{"formula": "InGaNAs", "sg": "#25", "case": "with -2% equibiaxial strain parallel to (100) in the ordered crystal's frame", "xc": "PBEsol", "D(E) averaged from about 0.4 eV below to about 0.4 eV above EF [states/eV per atom]": 0.174}
{"formula": "LiRhB2", "sg": "#187", "xc": "r2SCAN", "remark": "doubtful: the average over energy may be far from the value at the Fermi level itself, and can even change the other way", "D(E) averaged from about 0.4 eV below to about 0.4 eV above EF [states/eV per atom]": 0.356}
{"formula": "HfZr3Sn4Te16", "case": "nanosheet", "xc": "PBEsol", "D(E) averaged from about 0.4 eV below to about 0.4 eV above EF [states/eV per atom]": 0.394}
{"formula": "CoPt2Cu", "sg": "#47", "xc": "PBE", "D(E) averaged from about 0.4 eV below to about 0.4 eV above EF [states/eV per atom]": 0.963, "spin polarization near the Fermi level [%]": -50.02, "max. atomic spin moment ms [μ_B]": 2.002}
{"formula": "LaPd2Sb2", "sg": "#129", "xc": "PBEsol", "D(E) averaged from about 0.4 eV below to about 0.4 eV above EF [states/eV per atom]": 0.401}
{"formula": "ordered Ta0.8Nb0.2N", "sg": "#187", "case": "Zr substituting for Nb (Zr_Nb), 1 out of 4", "xc": "r2SCAN+SOC", "remark": "doubtful", "D(E) averaged from about 0.4 eV below to about 0.4 eV above EF [states/eV per atom]": 0.118}
{"formula": "Zr3C2", "sg": "R-3c", "case": "N substituting for C, 6.25% N", "xc": "r2SCAN+rVV10", "D(E) averaged from about 0.4 eV below to about 0.4 eV above EF [states/eV per atom]": 0.570}
{"formula": "AuSn2", "sg": "Pbca", "xc": "r2SCAN+rVV10", "D(E) averaged from about 0.4 eV below to about 0.4 eV above EF [states/eV per atom]": 0.360}
{"formula": "Ta3GeSi5", "sg": "#5", "xc": "rev-vdW-DF2", "D(E) averaged from about 0.4 eV below to about 0.4 eV above EF [states/eV per atom]": 0.306}
{"formula": "CdNi2O4", "sg": "#141", "xc": "PBE", "D(E) averaged from about 0.4 eV below to about 0.4 eV above EF [states/eV per atom]": 0.467, "spin polarization near the Fermi level [%]": 77.90, "max. atomic spin moment ms [μ_B]": 0.761}
{"formula": "AuBe5-type HfNi5", "case": "Pt substituting for Ni (Pt_Ni) (6-fold site), 1 out of 20", "xc": "BLYP", "remark": "doubtful", "D(E) averaged from about 0.4 eV below to about 0.4 eV above EF [states/eV per atom]": 1.080}
{"formula": "NbMoS4", "sg": "Cm", "case": "Ta substituting for Nb, 25% Ta", "xc": "r2SCAN+rVV10", "remark": "doubtful", "D(E) averaged from about 0.4 eV below to about 0.4 eV above EF [states/eV per atom]": 0.400}